According to RPBE//r2SCAN+rVV10, the removal of one surface atom as SiF(g) on Si0.5Ge0.5(100), with OH on each dimer's Si and H on its Ge, on alternate sides of the row, after replacing 2.4 OH per nm² by F (1.23 nm² supercell) (remark: not checked against measurements; an upper bound; one random arrangement of the alloy) has an E_rem, lowest value among the sites found, any ligands sourced from the surface of 4.56 eV.

According to r2SCAN+rVV10, the removal of one surface atom as GaF3(g) on rearranged fluorine-terminated β-Ga₂O₃(010) slab (terminal and bridging F) after HF adsorption at 4.4 molecules nm⁻² (1.37 nm² supercell) (remark: not checked against measurements; a rebuilt layer, which a real surface needn't reach; an upper bound) has an E_rem, lowest value among the sites found, any ligands sourced from the surface of 3.16 eV.

At the r2SCAN+rVV10 level, the removal of one surface atom as AlH3(g) on initially bare Al(111), after adsorbing 4.8 H per nm² (0.83 nm² cell) (remark: not checked against measurements; a rebuilt layer, which a real surface needn't reach; an upper bound) shows an E_rem, lowest value among the sites found, any ligands sourced from the surface of 1.48 eV.

According to RPBE//r2SCAN+rVV10, the removal of one surface atom as GeBr4(g) on initially clean Ge(100)-p(2×2) with buckled dimers after adsorption of 4.7 Br atoms per nm² (1.28 nm² supercell) (remark: not checked against measurements; an upper bound) has an E_rem, lowest value among the sites found, any ligands sourced from the surface of 2.77 eV.

At the rev-vdW-DF2//r2SCAN+rVV10 level, the removal of one surface atom as RuO3(g) on initially bare Ru(10-10), after adsorbing 17.4 O per nm² (0.92 nm² cell) (remark: not checked against measurements; a rebuilt layer, which a real surface needn't reach; an upper bound; r2SCAN+rVV10's magnetism here may be an artefact) shows an E_rem, lowest value among the sites found, any ligands sourced from the surface of 5.10 eV.

According to HSE06//r2SCAN+rVV10, the removal of one surface atom as LaF3(g) on rearranged form of hydroxylated hexagonal La2O3(0001), with OH, after adsorbing 5.0 HF per nm² (1.20 nm² cell) (remark: not checked against measurements; a rebuilt layer, which a real surface needn't reach; an upper bound) has an E_rem, lowest value among the sites found, any ligands sourced from the surface of 3.90 eV.

At the RPBE//r2SCAN+rVV10 level, the removal of one surface atom as SiF4(g) on initially clean Si(100)-p(2×2) with buckled dimers after adsorption of 16.9 F atoms per nm² (1.18 nm² supercell) (remark: not checked against measurements; a rebuilt layer, which a real surface needn't reach; an upper bound) shows an E_rem, lowest value among the sites found, any ligands sourced from the surface of 0.07 eV.

According to RPBE//r2SCAN+rVV10, the removal of one surface atom as AlCl3(g) on α-Al₂O₃(0001) bearing 15.3 bridging OH groups per nm², after uptake of 5.8 HCl per nm² (1.37 nm² supercell) (remark: not checked against measurements; an upper bound) has an E_rem, lowest value among the sites found, any ligands sourced from the surface of 1.82 eV.

According to rev-vdW-DF2//r2SCAN+rVV10, the removal of one surface atom as Ti(g) on clean TiN(100) surface after uptake of 8.4 O atoms/nm² (0.71 nm² supercell) (remark: not checked against measurements; a rebuilt layer, which a real surface needn't reach; an upper bound; the slab may be too thin) has an E_rem, lowest value among the sites found, any ligands sourced from the surface of 10.82 eV.

According to r2SCAN+rVV10, the removal of one surface atom as SiO(g) on 4H-SiC(0001), with one H on each top Si atom, after adsorbing 2.0 O per nm² (0.98 nm² supercell) (remark: not checked against measurements; a rebuilt layer, which a real surface needn't reach; an upper bound; on the hexagonally stacked one of this polytype's two terraces) has an E_rem, lowest value among the sites found, any ligands sourced from the surface of 7.02 eV.

According to RPBE//r2SCAN+rVV10, the removal of one surface atom as CuH(g) on H adsorbed on clean Cu(110), coverage 16.7 nm⁻² (0.72 nm² supercell) (remark: not checked against measurements; a rebuilt layer, which a real surface needn't reach; an upper bound) has an E_rem, lowest value among the sites found, any ligands sourced from the surface of 2.26 eV.

At the RPBE//r2SCAN+rVV10 level, the removal of one surface atom as HfCl4(g) on hydroxylated monoclinic HfO2(001), with 7.6 bridging OH per nm², after replacing 5.7 OH per nm² by Cl (1.05 nm² cell) (remark: not checked against measurements; an upper bound) shows an E_rem, lowest value among the sites found, any ligands sourced from the surface of 0.76 eV.

According to RPBE//r2SCAN+rVV10, the removal of one surface atom as SiCl4(g) on hydroxylated α-quartz SiO₂(0001) (9.7 geminal silanols/nm²) after adsorption of 5.6 HCl/nm² (1.44 nm² supercell) (remark: not checked against measurements; an upper bound) has an E_rem, lowest value among the sites found, any ligands sourced from the surface of 1.87 eV.

According to RPBE//r2SCAN+rVV10, the removal of one surface atom as H2O(g) on HBr-covered rutile TiO₂(110) (2.6 HBr/nm², initially bare) (1.15 nm² supercell) (remark: not checked against measurements; an upper bound; sensitive to the slab's thickness) has an E_rem, lowest value among the sites found, any ligands sourced from the surface of 1.08 eV.

At the HSE06//r2SCAN+rVV10 level, the removal of one surface atom as H2O(g) on hydroxylated MgO(111), with 13.1 bridging OH per nm², after adsorbing 6.6 HF per nm² (0.92 nm² cell) (remark: not checked against measurements; a rebuilt layer, which a real surface needn't reach; an upper bound) shows an E_rem, lowest value among the sites found, any ligands sourced from the surface of 0.61 eV.

At the RPBE//r2SCAN+rVV10 level, the removal of one surface atom as AlF3(g) on AlN(10-10), with one F on each top Al and one H on each top N, after replacing 6.5 N per nm² by 3 F each (0.93 nm² cell) (remark: not checked against measurements; a rebuilt layer, which a real surface needn't reach; an upper bound) shows an E_rem, lowest value among the sites found, any ligands sourced from the surface of 2.07 eV.

At the HSE06//r2SCAN+rVV10 level, the removal of one surface atom as SiF4(g) on rearranged configuration of a-Si₃N₄ with surface NH₂ and NH after F-for-NH₂ substitution at 3.4 nm⁻² (1.16 nm² supercell) (remark: not checked against measurements; an upper bound; one patch of a glass that a learned potential made) shows an E_rem, lowest value among the sites found, any ligands sourced from the surface of 10.25 eV.

According to r2SCAN+rVV10, the removal of one surface atom as Mo(g) on pristine Mo(100) surface (0.79 nm² supercell) (remark: not checked against measurements; an upper bound; r2SCAN+rVV10's magnetism here may be an artefact) has an E_rem, lowest value among the sites found, any ligands sourced from the surface of 6.42 eV.

According to rev-vdW-DF2//r2SCAN+rVV10, the removal of one surface atom as InF3(g) on fluorine-modified amorphous InGaZnO₄ (bare starting surface, 7.7 substitutions/nm², each replacing one O with 2 F) (1.16 nm² supercell) (remark: not checked against measurements; a rebuilt layer, which a real surface needn't reach; an upper bound; one patch of a glass that a learned potential made) has an E_rem, lowest value among the sites found, any ligands sourced from the surface of 4.56 eV.

According to r2SCAN+rVV10, the removal of one surface atom as W(g) on initially bare W(110), after adsorbing 14.2 H per nm² (0.85 nm² cell) (remark: not checked against measurements; an upper bound) has an E_rem, lowest value among the sites found, any ligands sourced from the surface of 9.80 eV.

According to rev-vdW-DF2//r2SCAN+rVV10, the removal of one surface atom as Ni(g) on S adsorbed on clean Ni(111), coverage 6.4 nm⁻² (0.62 nm² supercell) (remark: not checked against measurements; an upper bound; its electronic state is in doubt) has an E_rem, lowest value among the sites found, any ligands sourced from the surface of 5.53 eV.

At the RPBE//r2SCAN+rVV10 level, the removal of one surface atom as H2O(g) on initially bare bixbyite In2O3(111), after adsorbing 3.4 HCl per nm² (1.78 nm² cell) (remark: not checked against measurements; an upper bound) shows an E_rem, lowest value among the sites found, any ligands sourced from the surface of 0.20 eV.

According to RPBE//r2SCAN+rVV10, the removal of one surface atom as ZnCl2(g) on wurtzite-phase ZnO(0001), hydroxylated at 5.6 bridging OH per nm², with a subsequently adsorbed load of 5.5 HCl per nm² (1.08 nm² supercell) (remark: not checked against measurements; a rebuilt layer, which a real surface needn't reach; an upper bound; the polar slab has an unscreened field) has an E_rem, lowest value among the sites found, any ligands sourced from the surface of 1.57 eV.

According to rev-vdW-DF2//r2SCAN+rVV10, the removal of one surface atom as InF3(g) on clean InP(110) surface after uptake of 12.2 F atoms/nm² (1.47 nm² supercell) (remark: not checked against measurements; a rebuilt layer, which a real surface needn't reach; an upper bound) has an E_rem, lowest value among the sites found, any ligands sourced from the surface of 4.23 eV.